First-principles data

harmonic transition-state theory on rev-vdW-DF2 gives CH₃CH(CH₃)OH* → CH₃CH(CH₂)OH* + H* on Ru(0001) precovered with 11.8 F/nm² (supercell area of 1.02 nm²) (remark: this method missed its lab check on clean surfaces' barriers; the barrier may be too high, as the path starts above the reactants' lowest state; any barrier to entering the layer is left out; may be too fast, as any rise to the separated fragments isn't counted) a log10(sr) at 300 °C, with sr the reactive sticking coefficient without blocking by the layer of -4.0.